Simulation summary

According to PBE0-D3(BJ)/SMD//B3LYP-D4 with no outer waters, the binding of Cl⁻ to [InCl<sub>4</sub>(H<sub>2</sub>O)<sub>2</sub>]⁻ in water to give [InCl<sub>5</sub>(H<sub>2</sub>O)]²⁻ and H<sub>2</sub>O (remark: the same calculation in ωB97M-V/SMD missed its lab check; the method's mean absolute error on like measurements is 8.8 log units) has a log10 of the complex formation constant at 25 °C of 2.7.

According to rev-vdW-DF2, Ir(CH<sub>3</sub>C(O)CC(CH<sub>3</sub>)O)(C<sub>2</sub>H<sub>4</sub>)<sub>2</sub>* on Ir(211) has a minimum Ir-Ir bond length between adsorbate and surface of 2.66 Å, a shortest C–Ir bond length between adsorbate and surface of 2.11 Å, a shortest H–Ir bond length between adsorbate and surface of 1.89 Å, a shortest O–Ir bond length between adsorbate and surface of 2.04 Å, a longest iridium-carbon bond length in the adsorbate of 2.18 Å and a maximum C–C bond distance in the adsorbate of 1.51 Å.

At the a collision-limit estimate on ωB97M(2)//PBE0-D3(BJ) with Lindemann falloff level, the gas-phase reaction MoOBr → MoBr + O (remark: not checked against measurements) shows a log10 of the upper-bound first-order rate constant (s⁻¹) at 300 °C under 100 Pa of N<sub>2</sub> of -46.7.

According to B2GP-PLYP-D3(BJ)//ωB97X-D3(BJ), loss of neutral OAc on electron ionization of gas-phase In(OAc) to leave In⁺ and 2 free electrons (remark: not checked against measurements) has an E<sub>th</sub> (thermochemical, 0 K) of 10.13 eV.

According to rev-vdW-DF2//r²SCAN+rVV10, the etch step (*Si)2(*SiH)SiH + HF(g) + NH3(g) → (*Si)2(*SiH)SiF + H2(g) + NH3(g) (HF replacing H, with NH3 as the proton's relay) on Si(100)-(2×1):H with one H on each dimer atom (surface area of 1.18 nm² per cell) (remark: r2SCAN+rVV10 missed its lab check on barriers; a barrierless path may exist; a higher saddle may lie on the way; the saddle covers only a later part of the step; the saddle covers only part of the step) has a reverse activation energy from the adsorbed products of 0.98 eV.

According to DD-r²SCAN, Hg<sub>Hf</sub> in m-HfO<sub>2</sub> (spin state with total moment 1 μB for defect charge -3 and 0 μB for defect charge -4, metastable form of the defect at charge -4) (remark: one charge is never the lowest (negative U); one vibration describes it poorly; such values missed their lab check) has a Huang–Rhys S of the final charge state -3 after a vertical transition at the geometry of charge state -4 of 130, an effective harmonic phonon energy of the q = -3 potential energy curve in the -3/-4 configuration coordinate diagram of 14 meV, a Huang–Rhys S of the final charge state -4 after a vertical transition at the geometry of charge state -3 of 72 and an effective harmonic phonon energy of the q = -4 potential energy curve in the -3/-4 configuration coordinate diagram of 19 meV.

According to r²SCAN+rVV10, the 6-cation-layer rutile (P42/mnm) TiO<sub>2</sub>(101) slab in vacuum (2×1 cell, with 2 × (O replaced by 2 F) on each face per 50 Å² cell) (remark: not checked against measurements) has a σ<sub>surf</sub> along the 9.17 Å cell vector (tension-positive convention) of -0.32 N/m, a τ<sub>⊥</sub> (surface stress normal to the 9.17 Å cell edge, tension positive) of 0.28 N/m and an unsigned shear surface stress along the cell's 9.17 Å side of 0.01 N/m.

According to LDA on r²SCAN geometries, the I<sub>2</sub> stacking fault on (0001) in cadmium sulfide (CdS) [P6<sub>3</sub>mc] (ε<sub>∥</sub> = +2% (biaxial, in-plane, tension positive)) (remark: not checked against measurements) has a planar fault energy of 8.8 mJ/m².

According to B2GP-PLYP-D3(BJ)//ωB97X-D3(BJ), the gas-phase dissociative ionization e⁻ + GeClBr → GeBr⁺ + Cl + 2 e⁻ (remark: not checked against measurements) has an E<sub>th</sub> (thermochemical, 0 K) of 11.25 eV.

At the ωB97M-V//r²SCAN+rVV10 level, the reaction [C4H8O]H* + Ru(EtCp)2 → [C4H8O]Ru(EtCp)* + EtCpH (Ru(EtCp)2 = bis(ethylcyclopentadienyl)ruthenium) at a full inhibitor layer of butanal (bound by butanal + H* → C4H9O*; 3.0 per nm²), less one molecule per cell, on hydroxylated m-ZrO<sub>2</sub>(-111) with 4.5 bridging OH/nm² (A = 1.33 nm² per cell) (remark: not checked against measurements; an unconfirmed saddle) shows an E<sub>TS</sub> − E(separated reactants) of 1.80 eV and an E<sub>a</sub> from the adsorbed state of 3.12 eV.

According to B3LYP-D4/C-PCM, the third transition state in the aqueous cleavage of the Si-As bond of Si(OH)3-AsH2 (a cluster model of arsenic-doped silicon) by HF (3 further explicit waters, etchant at 1 mol/L, associative path; at this point: 2 H transfers) has a distance between the central Si and the leaving As of 3.892 Å and an imaginary frequency (absolute value) of 540 cm-1.

According to detailed balance with unit sticking on optB88-vdW//rev-vdW-DF2, CH<sub>3</sub>Br on Al-terminated Al<sub>3</sub>Ti(110) (remark: the same calculation in rev-vdW-DF2 missed its lab check on binding energies) has a base-10 logarithm of the desorption rate constant in s⁻¹ at 200 °C of 10.9, a base-10 logarithm of the desorption rate constant in s⁻¹ at 300 °C of 11.4 and a base-10 logarithm of the desorption rate constant in s⁻¹ at 400 °C of 11.8.

According to LDA on rescaled PBEsol geometries, the surface step with line direction [001] on the (110) plane of Mo [Im-3m] (one atomic layer in height, derived from (320) without reconstruction, steps separated by terraces of width 11.1 Å) (remark: the same calculation in r2SCAN+rVV10 missed its lab check) has an energy to form one repeat length of step edge of 687 meV and an E<sub>step</sub> per unit length of 220.6 meV/Å.

According to ωB97M-V//ωB97X-D3(BJ), the gas-phase ion-pair formation e⁻ + Ru(allyl)Br(CO)2 → Ru(allyl)Br(CO)⁻ + CO⁺ + e⁻ (remark: not checked against measurements) has an E<sub>th</sub> (thermochemical, 0 K) of 13.52 eV.

According to r²SCAN+rVV10, H<sub>2</sub>S on α-cristobalite SiO<sub>2</sub>(101) with 4.9 OCH<sub>3</sub>/nm² (molecularly adsorbed at 0.61 per nm²) (remark: distant slab atoms move, so it may depend on the cell's size) has a distortion energy of the surface on adsorption of 0.06 eV, an E(adsorbate in adsorbed geometry) − E(relaxed free adsorbate) of 0.00 eV, an interaction energy of the deformed adsorbate and surface of -0.37 eV, a nonlocal dispersion contribution to the adsorption energy of -0.16 eV, a ΔZPVE upon adsorption of 0.04 eV and a highest adsorbate harmonic frequency of 2678 cm-1.

According to r²SCAN+rVV10, a W atom (bonded to 6 C, and to Si of the surface) of intact adsorbed W(CO)6 on bare CoSi2(111), ending in a Si-Co-Si trilayer (coverage 0.91 per nm²) (remark: partly dissociated, with a bond stretched by over 18%; at best metastable, as a reacted form is lower) has a W-C bond length (min) of 2.00 Å, a longest W–C bond of 2.52 Å, an interatomic distance of the W-Si bond (adsorbate to substrate) of 2.60 Å and a z − z(top heavy atom of the adsorbate-free surface) of 2.2 Å.

According to HSE06 on r²SCAN geometries, a Zn atom (neighbours O at 1.93, 1.95 and 2.06 Å; H at 1.71 Å; nearest metal Zn at 2.97 Å; 1.71 Å from the defect) at an O vacancy holding one H (charge -1; as H on metal; the missing O was bonded to 1 In and 3 Zn; nearest metals Zn at 1.8 Å, Zn at 2.1 Å, In at 2.2 Å, Zn at 2.4 Å and Zn at 3.3 Å) in amorphous indium zinc oxide with an atomic In:Zn ratio of 1:1 (remark: such values missed their lab check; a learned potential made the glass; it may ionize in a larger cell; metals trap two of the electrons, and in HSE06 such forms are almost never as stable as charge +1) has a ⁶⁷Zn quadrupole coupling C_Q (eQV_zz/h) of -17.8 MHz and an electric-field-gradient (EFG) asymmetry η of 0.84.

According to r²SCAN, an O atom (bonded to 2 In and 1 Ga; 3.12 Å from the defect) at an O vacancy (charge 0; the missing O was bonded to 1 Ga and 2 Zn; nearest metals Zn at 1.4 Å, Zn at 1.6 Å, Ga at 1.6 Å, Zn at 3.5 Å and Ga at 3.6 Å) in amorphous InGaZnO4 of low density (5.24 g/cm³) (remark: not checked against measurements; a learned potential made the glass; with the core hole its sign may differ) has a ΔE<sub>B</sub>(O 1s, initial state) with respect to the pristine-film O average of -0.46 eV and a defect-induced initial-state shift in the O 1s binding energy of the same atom of -0.03 eV.

According to spin-polarized r²SCAN+rVV10 on geometries relaxed without spin, the short-circuited MoSi<sub>2</sub>/o-Hf<sub>0.5</sub>Zr<sub>0.5</sub>O<sub>2</sub>/MoSi<sub>2</sub> heterostructure (polar Pca2_1 phase, Si-terminated electrodes, all layers (001)-oriented) (8 cation planes thick, ordered alloy, tetragonal MoSi2 strained to fit the film, abrupt single-domain model, polarization counted from cubic fluorite) (remark: the same calculation in r2SCAN+rVV10 missed its lab check; includes any change in the interface's bonding) has a Φ<sub>n</sub>(P away from electrode) − Φ<sub>n</sub>(P toward electrode) of -0.71 eV.

At the transition-state theory on optB88-vdW//r²SCAN+rVV10 level, the reaction Mo(CO)6 → Mo(CO)5* + CO at a full inhibitor layer of methanesulfonic acid (bound by MeSO3H + OH* → CH3SO3* + H2O; 3.6 per nm²) on a-Al<sub>2</sub>O<sub>3</sub> slab with 7.2 surface OH per nm² (supercell area 1.11 nm², p<sub>gas</sub> = 10 Pa) (remark: not checked against measurements; an unconfirmed saddle; one patch of a glass that a learned potential made; the slab has a lower form; with estimated vibrations) shows a log k (base 10, k in s⁻¹) for the surface reaction from the adsorbed state at 250 °C of -13.0.

At the ωB97M-V/SMD//B3LYP-D4 level, the aqueous-phase oxidation of Ga(OH)<sub>2</sub>(H<sub>2</sub>O)-AsH<sub>2</sub> (a cluster representing GaAs) at the Ga-As bond by the HO<sub>2</sub>⁻ ion (multistep oxidation in 1 M etchant with 3 extra explicit solvent waters) (remark: this method missed its lab check; probably too high, as this functional overestimates saddles with a long O-O bond; includes the metal's uptake of water; the metal may hold too few waters) shows an electronic energy of the first transition state relative to the separated reactants (As-O forms, O-O breaks and 2 H transfers) of -3.1 kJ/mol.

At the HSE level, the v<sub>Si</sub>–v<sub>O</sub> complex in zircon-type HfSiO<sub>4</sub> (charge -3, spin 1/2, about Cs symmetry, nucleus: O with 1 Si at 1.63 Å and 2 Hf at 2.19 Å, 2.19 Å from the atom with the most spin) shows a net p-electron spin within the atom's projector augmented-wave sphere of -0.002 electrons.

At the HSE level, an O vacancy near the interface of monoclinic ZrO<sub>2</sub>(001) on amorphous SiO<sub>2</sub> (site 5.9 Å inside monoclinic ZrO<sub>2</sub>, counted from interface 1, coordinated to 3 Zr) (remark: one site in one model; this method missed its lab check) shows an ε<sub>vert</sub>(0→-1) − E<sub>VBM</sub>(monoclinic ZrO<sub>2</sub>) of 5.62 eV, a Franck-Condon shift in the final state of the 0 → -1 charge transition of 0.57 eV, an ε<sub>vert</sub>(-1→0) − E<sub>VBM</sub>(monoclinic ZrO<sub>2</sub>) of 4.29 eV, a Franck-Condon shift in the final state of the -1 → 0 charge transition of 0.76 eV and a configuration coordinate displacement ΔQ for the 0/-1 transition of 1.8 amu^½ Å.

According to r²SCAN+rVV10//rev-vdW-DF2, the reaction AlH3(N(CH3)3)* → AlH3* + N(CH3)3* on Al/Ni-terminated NiAl(110) precovered with 2.4 acac per nm² (1.64 nm² cell, acac: acetylacetonate) (remark: the same calculation in rev-vdW-DF2 missed its lab check on clean surfaces' barriers) has a reaction barrier measured from the adsorbed reactant of 0.61 eV and an E<sub>a</sub>,app (from the gas-phase reactant) of -1.57 eV.